According to ωB97M-V//ωB97X-D3(BJ), an intermediate of the gas-phase protolysis Ru(C2H5)Cp(CO)2 + H2O2 → Ru(OOH)Cp(CO)2 + C2H6 (singlet, in which the incoming O or N is bound to a CO's carbon) (remark: not checked against measurements) has a H_rel (298 K, separated reactants as zero) of 18.0 kJ/mol.

According to PBEsol ΔSCF on r2SCAN geometries, Ti_Mo-Hᵢ in 2H-MoS₂ (P6₃/mmc) (2H polytype, at the measured lattice, charge -1, atom: Ti with 6 S at 2.39 to 2.42 Å, part of the defect) (remark: such values missed their lab check, which had only other elements) has a Ti 2p XPS chemical shift vs. Ti on the Mo site (q = -2) of 0.49 eV.

At the r2SCAN on r2SCAN+rVV10 geometries level, an N atom (in H7NSi3; bonded to 3 Si) of reacted trisilylamine (split into H7NSi3 (on N) and 2 × H (on Al)) on bare, unpassivated (101̄0) AlN (at a coverage of 1.08/nm²) (remark: other products may be lower) shows a ground-state partial charge on N from Bader analysis of -2.31 e, an atoms-in-molecules (AIM) charge on N with the core vacancy present and its charge counted of -1.73 e and a gain in QTAIM electron population of the adsorbate due to the core hole (exaggerates the charge transfer) of 0.22.

According to DFT (PBEsol), Pt diffusion along the Σ3 (111)[1-10] symmetric tilt grain boundary in fcc Cu (remark: the same calculation in r2SCAN missed its lab check) has a diffusion activation energy along [11̄0], including any defect formation of 2.35 eV, a diffusion activation energy along [112̄], including any defect formation of 2.35 eV, a change in diffusion activation energy from bulk to boundary (direction of lowest activation energy) of -0.08 eV and a difference between grain-boundary and bulk activation energies plus segregation energy (lowest-barrier direction) of -0.06 eV.

At the optB88-vdW//rev-vdW-DF2 level, the reaction SiH2I2* → SiHI2* + H* on Si-terminated IrSi(011) (axes b < a < c) precovered with 2.5 CH2CHCH2 per nm² (slab cell with a surface area of 1.57 nm²) (remark: the same calculation in rev-vdW-DF2 missed its lab check on clean surfaces' barriers) shows an apparent activation energy relative to the gas-phase reactant of -0.30 eV.

At the r2SCAN meta-GGA level, a knocked-on tungsten atom in WS₂ (2H, 6-fold S-coordinated PKA, 150 atoms, T = 0 K, r2SCAN+rVV10 lattice constants, PKA direction [-1 0.52 0.48 0.11] at 36° to a bond, impact parameter 0.9 Å on the W atom 3.0 Å ahead, one run, E_PKA = 35.7 eV) (remark: not checked against measurements) shows a trajectory's peak potential energy above that of the defect-free crystal of 26.64 eV.

According to RPBE//rev-vdW-DF2, AlF/Ir(100) (slab cell with a surface area of 1.19 nm²) (remark: not checked against measurements; lies above a mixture of thinner and denser layers in rev-vdW-DF2) has a mean energy of adsorption per adsorbed species at 5.0 nm⁻² (more negative = stronger binding, zero = unbound) of -3.72 eV.

At the r2SCAN+rVV10 level, Zn and Ti co-doped wurtzite AlN (16.7% and 16.7% of cation sites, respectively) ((0001)-oriented film at -3% epitaxial strain, biaxial, one Al₃₂Zn₈Ti₈N₄₈ special quasirandom structure, uniform switching through the hexagonal layered (h-BN-type) phase) shows a mean anion displacement between the two polarization states, relative to the cations of 1.308 Å and an anion effective charge Z_eff averaged over its displacement of -2.88 e.

At the HSE06 at r2SCAN's lattice level, Ti_Hf-Hᵢ in o-HfO₂ (Pca2₁) (charge +1, C1 symmetry, local vibrational mode: the 2nd highest of 3, a bend or wag of H across its bond to O) shows a harm. freq. of 991 cm-1.

According to PBEsol + harmonic transition-state theory on rescaled r2SCAN geometries and vibrations, P migration by the interstitial mechanism in ZrN (Fm-3m) (at rest P takes a site of N and pushes that atom out, under 1 bar of P2, as if the solution stayed dilute and no compound formed) (remark: not checked against measurements; the small cell strains the saddle, raising its energy) has a log10 permeability in atoms/(m·s) at 100 °C of -83.8, a log10 permeability in atoms/(m·s) at 400 °C of -38.5 and a log10 permeability in atoms/(m·s) at 800 °C of -17.4.

According to DD-PBE0 on HSE06 geometries, Ni_Hf in zircon-type HfSiO₄ (charge -2, spin 1, about C2v symmetry, nucleus: Si with 4 O at 1.61 to 1.64 Å, 3.45 Å from the atom with the most spin, mean of 2 alike) has a Voronoi spin population of the atom of 0.002 electrons.

At the r2SCAN ΔSCF on HSE06 geometries level, an O atom (bonded to 2 Al at 1.85 to 2.01 Å and 2 In at 2.24 to 2.37 Å; 1.9 Å from the defect's centre; 0.4 Å into the amorphous Al2O3 from the interface) at an O vacancy (charge +2; 0.1 Å into the amorphous Al2O3 from the interface) in a stack of amorphous Al2O3 on bixbyite In2O3(001) (remark: atoms' shifts narrowly missed their lab check; one small model of the interface; includes a wider rearrangement of the stack; includes this model's interface dipole) shows a core-level O 1s binding-energy shift (relative to the mean line inside the bixbyite In2O3 without the defect) of 1.90 eV.

At the collision-limit rate theory on ωB97M-V//ωB97X-D3(BJ) level, gas-phase ligand exchange between TaH(CH₃O)₄ and AlH₃ to form TaH₂(CH₃O)₃ and AlH₂(CH₃O) (remark: not checked against measurements; no saddle was found, and the real rate may be far lower; the pair may be trapped as a complex) shows a log₁₀ of the upper-bound fraction of reactive collisions at 100 °C (infinite-pressure limit) of -0.2, a log₁₀ of the upper-bound fraction of reactive collisions at 200 °C (infinite-pressure limit) of -0.1 and a log₁₀ of the upper-bound fraction of reactive collisions at 300 °C (infinite-pressure limit) of -0.1.

At the r2SCAN meta-GGA level, an O atom (bonded to 1 Ga and 3 Zn; 3.20 Å from the defect) at an O vacancy (charge +2; the missing O was bonded to 3 Ga; nearest metals Ga at 1.8 Å, Ga at 1.8 Å, Ga at 2.3 Å, Zn at 3.3 Å and Zn at 3.4 Å) in amorphous Ga-Zn oxide (Ga:Zn = 1:1) (remark: not checked against measurements; a learned potential made the glass; includes a lasting rearrangement of the glass; without the cell's charged background, about 0.2 eV higher per unit of positive charge; with the core hole its sign may differ) shows an initial-state O 1s core-level binding energy shift relative to the O average in the defect-free film of 0.98 eV and an initial-state ΔBE(O 1s) vs. the same atom without the defect of 0.44 eV.

According to HSE06 on r2SCAN geometries, an O atom (of a hydroxyl; neighbours Zn at 2.06 Å (which has 4 O), Zn at 2.07 Å (4 O), In at 2.27 Å (5 O); H at 0.967 Å; 0.97 Å from the defect) at an O vacancy holding two H (charge +2; as one H on metal and a hydroxyl; the missing O was bonded to 3 In and 1 Zn; nearest metals In at 2.1 Å, In at 2.1 Å, Zn at 2.5 Å, In at 2.6 Å and Zn at 3.2 Å) in amorphous oxide with a metal composition of In:Ga:Zn = 2:1:3 (remark: such values missed their lab check; a learned potential made the glass) has a ¹⁷O quadrupole coupling constant (C_Q) of -7.19 MHz and an EFG asymmetry parameter η of 0.16.

At the rev-vdW-DF2 level, Rh(110) with one Rh atom 4.0 Å below the surface replaced by Nb (remark: this method missed its lab check on pure metals) shows a formation energy of substitutional Nb on the Rh site (referenced to the elemental solids) of -2.00 eV and a segregation energy relative to the equivalent site 5.2 Å below the surface (negative if this site is favored) of -0.11 eV.